B3LYP-D4/C-PCM run on the aqueous cleavage of the In-Sb bond of In(OH)2(H2O)-SbH2 (a cluster model of InSb) by acid hydrolysis with H3O⁺, 3 further explicit waters, etchant at 1 mol/L, hydrolysis (remark: this method missed its lab check; the metal has fewer neighbors than in many solids, so may react far more easily than its film; the metal may hold too few waters; ωB97M-V's barriers on metals are below measured ones) finished: free energy difference at 25 °C between the two points that fix the ωB97M-V barrier (upper minus lower) = 131.5 kJ mol⁻¹
B3LYP-D4/C-PCM run on aqueous oxidation of the Si-H bond of Si(AsH2)(SiH3)(OH)-H (a cluster model of silicon with arsenic) by peracetic acid, 3 further explicit waters, etchant at 1 mol/L, one-step oxidation (remark: this method missed its lab check) finished: free energy difference at 25 °C between the two points that fix the ωB97M-V barrier (upper minus lower) = 94.2 kJ mol⁻¹
B3LYP-D4/C-PCM run on Si-N bond scission by aqueous H3PO4 in Si(NH2)3-NHSiF3 (a model cluster for Si3N4), 3 further explicit waters, etchant at 1 mol/L, associative path (remark: this method missed its lab check; probably overstates the barrier, as another protonated group would leave first; ωB97M-V's Si-N barriers are far below those from measured etch rates) finished: free energy difference at 25 °C between the two points that fix the ωB97M-V barrier (upper minus lower) = 114.7 kJ mol⁻¹
B3LYP-D4/C-PCM run on Si–N bond-breaking reaction between HF2⁻ and Si(OH)2-NH in the Si3N4 model ring Si(OH)2NH(SiH2NH) under aqueous conditions, 3 further explicit waters, etchant at 1 mol/L, associative path (remark: this method missed its lab check; ωB97M-V's Si-N barriers are far below those from measured etch rates) finished: free energy difference at 25 °C between the two points that fix the ωB97M-V barrier (upper minus lower) = 40.1 kJ mol⁻¹
B3LYP-D4/C-PCM run on the aqueous cleavage of the Ge-H bond of GeH(GeH3)2-H (a cluster model of germanium) by HF2⁻, 3 further explicit waters, etchant at 1 mol/L, direct path with no adduct (remark: this method missed its lab check; ωB97M-V's barriers for Ge and SiGe are far above those from measured etch rates) finished: free energy difference at 25 °C between the two points that fix the ωB97M-V barrier (upper minus lower) = 137.6 kJ mol⁻¹
B3LYP-D4/C-PCM run on Ge(OH)3-OSiH3 + Cl⁻(aq) (Ge–O cleavage, SiGe oxide cluster model), 3 further explicit waters, etchant at 1 mol/L, associative path (remark: this method missed its lab check) finished: free energy difference at 25 °C between the two points that fix the ωB97M-V barrier (upper minus lower) = 71.7 kJ mol⁻¹
B3LYP-D4/C-PCM run on aqueous cleavage of the Si-O bond of SiF-O at a corner of the cube Si8O12, whose other corners bear H (a cluster model of SiO2) by water, 3 further explicit waters, in pure water, associative path (remark: this method missed its lab check) finished: free energy difference at 25 °C between the two points that fix the ωB97M-V barrier (upper minus lower) = 63.4 kJ mol⁻¹
B3LYP-D4/C-PCM run on cleavage of the Ge-H bond in GeH2(GeH3)-H (Ge cluster model) by aqueous HF2⁻, 3 further explicit waters, etchant at 1 mol/L, direct path with no adduct (remark: this method missed its lab check; ωB97M-V's barriers for Ge and SiGe are far above those from measured etch rates) finished: free energy difference at 25 °C between the two points that fix the ωB97M-V barrier (upper minus lower) = 134.6 kJ mol⁻¹
B3LYP-D4/C-PCM run on aqueous-phase Zn–O bond scission by HF in the Zn(OH)(H2O)2–OSn(OH)3 cluster model of In-, Ga-, Zn- or Sn-based oxides (IGZO, ITO, etc.), 3 further explicit waters, etchant at 1 mol/L, a path on which the metal first binds the new group (remark: this method missed its lab check; the metal has fewer neighbors than in many solids, so may react far more easily than its film; the metal may hold too few waters; ωB97M-V's barriers on metals are below measured ones; forms with a further bridge, which can be much lower, were left out) finished: free energy difference at 25 °C between the two points that fix the ωB97M-V barrier (upper minus lower) = 41.9 kJ mol⁻¹
B3LYP-D4/C-PCM run on cleavage of the Si–F bond by water, assisted by HF, in the Si(SiH3)3–F cluster model of halogen-etched silicon in aqueous solution, 3 further explicit waters, etchant at 1 mol/L, associative path (remark: this method missed its lab check) finished: free energy difference at 25 °C between the two points that fix the ωB97M-V barrier (upper minus lower) = 75.6 kJ mol⁻¹
B3LYP-D4/C-PCM run on Sn-O bond-breaking step in wet etching of a tin-oxo resist by aqueous H2SO4 (cluster model Sn(CH3)(OH)2-OSn(OH)2CH3), 3 further explicit waters, etchant at 1 mol/L, its parts already together, a path on which the metal first binds the new group (remark: this method missed its lab check; the metal has fewer neighbors than in many solids, so may react far more easily than its film; the metal may hold too few waters; ωB97M-V's barriers on metals are below measured ones; forms with a further bridge, which can be much lower, were left out) finished: free energy difference at 25 °C between the two points that fix the ωB97M-V barrier (upper minus lower) = 26.9 kJ mol⁻¹
B3LYP-D4/C-PCM run on the aqueous cleavage of the Si-Ge bond of Si(GeH3)(OH)2-GeH3 (a cluster model of SiGe) by acid hydrolysis with H3O⁺, 3 further explicit waters, etchant at 1 mol/L, direct path with no adduct (remark: this method missed its lab check; probably too high, as the hydronium must stay beside the bond; ωB97M-V's barriers for Ge and SiGe are far above those from measured etch rates) finished: free energy difference at 25 °C between the two points that fix the ωB97M-V barrier (upper minus lower) = 133.0 kJ mol⁻¹
B3LYP-D4/C-PCM run on the aqueous cleavage of the In-O bond of [In(OH)3-OSi(OH)3]⁻ (a cluster model of a silicate of In) by acid hydrolysis with H3O⁺, 3 further explicit waters, etchant at 1 mol/L, hydrolysis (remark: this method missed its lab check; the metal has fewer neighbors than in many solids, so may react far more easily than its film; the metal may hold too few waters; ωB97M-V's barriers on metals are below measured ones; forms with a further bridge, which can be much lower, were left out) finished: free energy difference at 25 °C between the two points that fix the ωB97M-V barrier (upper minus lower) = 34.2 kJ mol⁻¹
B3LYP-D4/C-PCM run on the aqueous cleavage of the Si-O bond of SiF2-O in the ring SiF2O(SiH2O)2 (a cluster model of strained SiO2) by water, 3 further explicit waters, in pure water, associative path (remark: this method missed its lab check) finished: free energy difference at 25 °C between the two points that fix the ωB97M-V barrier (upper minus lower) = 29.1 kJ mol⁻¹
B3LYP-D4/C-PCM run on wet-chemical oxidation of the germanium–silicon bond in Ge(GeH3)2(OH)–SiH3 (SiGe cluster model) by aqueous peracetic acid, 3 further explicit waters, etchant at 1 mol/L, multistep oxidation (remark: this method missed its lab check; the vibrations don't confirm a saddle; ωB97M-V's barriers for Ge and SiGe are far above those from measured etch rates) finished: free energy difference at 25 °C between the two points that fix the ωB97M-V barrier (upper minus lower) = 64.0 kJ mol⁻¹
B3LYP-D4/C-PCM run on Ge–Si bond cleavage by aqueous OH⁻ in Ge(OSiH3)(SiH3)2-SiH3 (a cluster model of SiGe beneath its native oxide), 3 further explicit waters, etchant at 1 mol/L, associative path (remark: this method missed its lab check; rough, as its top isn't a saddle; ωB97M-V's barriers for Ge and SiGe are far above those from measured etch rates) finished: free energy difference at 25 °C between the two points that fix the ωB97M-V barrier (upper minus lower) = 115.8 kJ mol⁻¹
B3LYP-D4/C-PCM run on aqueous cleavage of the Si-O bond of Si(SiH3)3-OH (a cluster model of silicon) by F⁻, 3 further explicit waters, etchant at 1 mol/L, associative path (remark: this method missed its lab check) finished: free energy difference at 25 °C between the two points that fix the ωB97M-V barrier (upper minus lower) = 87.2 kJ mol⁻¹
B3LYP-D4/C-PCM run on the aqueous cleavage of the Si-N bond of Si(OH)F2-NHSiH3 (a cluster model of silicon nitride) by F⁻, 3 further explicit waters, etchant at 1 mol/L, associative path (remark: this method missed its lab check; ωB97M-V's Si-N barriers are far below those from measured etch rates) finished: free energy difference at 25 °C between the two points that fix the ωB97M-V barrier (upper minus lower) = 46.6 kJ mol⁻¹
B3LYP-D4/C-PCM run on the aqueous oxidation of the Ge-H bond of GeH(GeH3)2-H (a cluster model of germanium) by HO2⁻, 1 further explicit water, etchant at 1 mol/L, one-step oxidation (remark: this method missed its lab check; with so few waters the separated reactants lie too high, so the etchant seems too reactive; ωB97M-V's barriers for Ge and SiGe are far above those from measured etch rates) finished: free energy difference at 25 °C between the two points that fix the ωB97M-V barrier (upper minus lower) = 102.7 kJ mol⁻¹
B3LYP-D4/C-PCM run on aqueous oxidation of the Si-Si bond of Si(OSiH3)3-SiH3 (a cluster model of silicon under its native oxide) by H2O2, 3 further explicit waters, etchant at 1 mol/L, one-step oxidation (remark: this method missed its lab check) finished: free energy difference at 25 °C between the two points that fix the ωB97M-V barrier (upper minus lower) = 103.7 kJ mol⁻¹
B3LYP-D4/C-PCM run on H3PO4-aided Si-O hydrolysis step in aqueous etching of Al silicate (cluster model Si(OH)3-OAl(OH)2(H2O)), 3 further explicit waters, etchant at 1 mol/L, associative path (remark: this method missed its lab check; the metal has fewer neighbors than in many solids, so may react far more easily than its film; the metal may hold too few waters; forms with a further bridge, which can be much lower, were left out) finished: free energy difference at 25 °C between the two points that fix the ωB97M-V barrier (upper minus lower) = 82.2 kJ mol⁻¹
B3LYP-D4/C-PCM run on rupture by HF in an aqueous medium of the silicon-silicon bond in the SiH2(OH)-Si(GeH3)3 cluster used to model SiGe, 3 further explicit waters, etchant at 1 mol/L, associative path (remark: this method missed its lab check) finished: free energy difference at 25 °C between the two points that fix the ωB97M-V barrier (upper minus lower) = 85.4 kJ mol⁻¹
B3LYP-D4/C-PCM run on the aqueous oxidation of the Ge-Si bond of GeF3-SiH3 (a cluster model of SiGe) by HO2⁻, 3 further explicit waters, etchant at 1 mol/L, multistep oxidation (remark: this method missed its lab check; ωB97M-V's barriers for Ge and SiGe are far above those from measured etch rates) finished: free energy difference at 25 °C between the two points that fix the ωB97M-V barrier (upper minus lower) = 52.6 kJ mol⁻¹
B3LYP-D4/C-PCM run on oxidation of the Si–Ge bond in Si(GeH3)(OH)2-GeH3 (a cluster model of SiGe) by aqueous H2O2 in the presence of H3O⁺, 3 further explicit waters, etchant at 1 mol/L, its parts already together, multistep oxidation (remark: this method missed its lab check; ωB97M-V's barriers for Ge and SiGe are far above those from measured etch rates) finished: free energy difference at 25 °C between the two points that fix the ωB97M-V barrier (upper minus lower) = 63.6 kJ mol⁻¹
B3LYP-D4/C-PCM run on acid hydrolysis of the Ga–As bond in the GaAs cluster model Ga(OH)2(H2O)-AsH2 by aqueous H3O⁺, 6 further explicit waters, etchant at 1 mol/L, hydrolysis (remark: this method missed its lab check; the metal has fewer neighbors than in many solids, so may react far more easily than its film; the metal may hold too few waters; ωB97M-V's barriers on metals are below measured ones) finished: free energy difference at 25 °C between the two points that fix the ωB97M-V barrier (upper minus lower) = 75.3 kJ mol⁻¹
B3LYP-D4/C-PCM run on hydrolysis of the Si–O bond in Si(OH)3-OSn(OH)3 (tin silicate cluster model) by water in aqueous solution, 3 further explicit waters, in pure water, associative path (remark: this method missed its lab check; the metal has fewer neighbors than in many solids, so may react far more easily than its film; the metal may hold too few waters; forms with a further bridge, which can be much lower, were left out) finished: free energy difference at 25 °C between the two points that fix the ωB97M-V barrier (upper minus lower) = 82.8 kJ mol⁻¹
B3LYP-D4/C-PCM run on silicon–carbon bond cleavage by HF under aqueous conditions for SiC or SiCO modeled as the cluster Si(OH)2F-CH2SiH3, 3 further explicit waters, etchant at 1 mol/L, direct path with no adduct (remark: this method missed its lab check) finished: free energy difference at 25 °C between the two points that fix the ωB97M-V barrier (upper minus lower) = 174.1 kJ mol⁻¹
B3LYP-D4/C-PCM run on hydrolytic Si–F scission in Si(OH)2F-F by H3O⁺ under acidic aqueous conditions, 3 further explicit waters, etchant at 1 mol/L, associative path (remark: this method missed its lab check; probably too high, as the hydronium must stay beside the bond) finished: free energy difference at 25 °C between the two points that fix the ωB97M-V barrier (upper minus lower) = 87.7 kJ mol⁻¹
B3LYP-D4/C-PCM run on Si-H oxidation step for SiGe in aqueous PAA (peracetic acid) modeled with the Si(GeH3)2(OH)-H cluster, 3 further explicit waters, etchant at 1 mol/L, multistep oxidation (remark: this method missed its lab check) finished: free energy difference at 25 °C between the two points that fix the ωB97M-V barrier (upper minus lower) = 83.5 kJ mol⁻¹
B3LYP-D4/C-PCM run on Si–N bond cleavage by F⁻ in the silicon nitride cluster model Si(NH2)2F-NHSiH3 in aqueous solution, 3 further explicit waters, etchant at 1 mol/L, associative path (remark: this method missed its lab check; ωB97M-V's Si-N barriers are far below those from measured etch rates) finished: free energy difference at 25 °C between the two points that fix the ωB97M-V barrier (upper minus lower) = 78.2 kJ mol⁻¹
B3LYP-D4/C-PCM run on the aqueous cleavage of the Si-Cl bond of SiH3-Cl by F⁻, 3 further explicit waters, etchant at 1 mol/L, associative path (remark: this method missed its lab check; rough, as its top isn't a saddle) finished: free energy difference at 25 °C between the two points that fix the ωB97M-V barrier (upper minus lower) = 34.0 kJ mol⁻¹
B3LYP-D4/C-PCM run on Si–Si oxidation by HO2⁻(aq) in silicon modeled as the Si(SiH3)2F-SiH3 cluster, 3 further explicit waters, etchant at 1 mol/L, multistep oxidation (remark: this method missed its lab check; rough, as its top isn't a saddle) finished: free energy difference at 25 °C between the two points that fix the ωB97M-V barrier (upper minus lower) = 21.3 kJ mol⁻¹